## GaCl3 adsorbate on NH2/NH-terminated β-Si3N4(0001) (6.0 NH2 nm⁻², 6.0 NH nm⁻²), coverage 0.67 per nm², intact
r²SCAN+rVV10 results
remark: not checked against measurements; counts from the monomer, though the vapour can be largely dimers
energy of adsorption, negative when adsorption is favorable: -2.10 eV

## TaBr5 adsorbed on an aluminum-terminated Al3Ta(110) slab precovered with 7.2 bromine atoms per nm², 1.4 nm² cell
rev-vdW-DF2 results
remark: this method missed its lab check on clean surfaces; the surface itself rearranges; may include a further rebuilding of the surface
Ead (negative = bound): -0.47 eV

## cyclo[C(CCH)CHCHCHCHCH] adsorbed on Mo(110)
rev-vdW-DF2 results
remark: this method missed its lab check
Ead (negative = bound): -5.59 eV
formation energy relative to CH4(g) and H2(g): 5.35 eV

## NH3 adsorbed on Ru(0001)
optB88-vdW//rev-vdW-DF2 results
remark: the same calculation in rev-vdW-DF2 missed its lab check
Ead (negative = bound): -1.17 eV

## atomic N/W(110), clean surface, coverage 0.88 per nm²
rev-vdW-DF2 results
remark: the same calculation in r2SCAN+rVV10 missed its lab check
energy of adsorption, negative when adsorption is favorable: -7.06 eV
ΔE_ads relative to ½ N2(g): -1.90 eV

## HI adsorbed on hydroxylated monoclinic HfO2(-111) with 2.3 × 10¹⁴ terminal and 2.3 × 10¹⁴ bridging OH per cm², coverage 0.76 per nm², intact
rev-vdW-DF2//r²SCAN+rVV10 results
remark: not checked against measurements; at best metastable, as a reacted form is lower in r2SCAN+rVV10
energy of adsorption, negative when adsorption is favorable: -0.46 eV

## Me2AlCl on germanium(100)-(2×1) with one Cl atom on each dimer atom, coverage 0.78 per nm², intact
rev-vdW-DF2//r²SCAN+rVV10 results
remark: not checked against measurements; counts from the monomer, though the vapour can be largely dimers; at best metastable, as a reacted form is lower in r2SCAN+rVV10
energy of adsorption, negative when adsorption is favorable: -0.48 eV

## SiH2I2 adsorbed on a bare anatase TiO2(101) slab, coverage 0.86 per nm², intact
r²SCAN+rVV10 results
remark: not checked against measurements; at best metastable, as a reacted form is lower in r2SCAN+rVV10
energy of adsorption, negative when adsorption is favorable: -0.89 eV

## cyclo[CH2CH2CH2CH2CH2CH2CH2CH2]/IrSi(011), Si-terminated (axes b < a < c)
optB88-vdW//rev-vdW-DF2 results
remark: the same calculation in rev-vdW-DF2 missed its lab check
Ead (negative = bound): -0.77 eV
formation energy relative to CH4(g) and H2(g): 4.69 eV

## atomic Cl adsorbed on Si(111), with one Cl on each top Si atom, coverage 0.87 per nm²
rev-vdW-DF2//r²SCAN+rVV10 results
remark: not checked against measurements; a bond of the surface opens
energy of adsorption, negative when adsorption is favorable: -0.48 eV
ΔE_ads relative to ½ Cl2(g): 0.93 eV

## acetone adsorbed on bare Cu(111), coverage 1.14 per nm², intact
vdW-DF2 results
remark: the same calculation in r2SCAN+rVV10 missed its lab check
energy of adsorption, negative when adsorption is favorable: -0.35 eV

## atomic O adsorbed on fluorinated α-Al2O3(0001), with 15.3 bridging F per nm², coverage 0.73 per nm²
rev-vdW-DF2//r²SCAN+rVV10 results
remark: not checked against measurements; at best metastable, as a reacted form is lower in r2SCAN+rVV10
energy of adsorption, negative when adsorption is favorable: -0.08 eV
ΔE_ads relative to ½ O2(g): 3.00 eV